Simulation summary

Calculations on SrLaMgTaO6 (space group Pc) with HSE06 yield a magnetic moment of 0.00 Bohr magnetons per atom.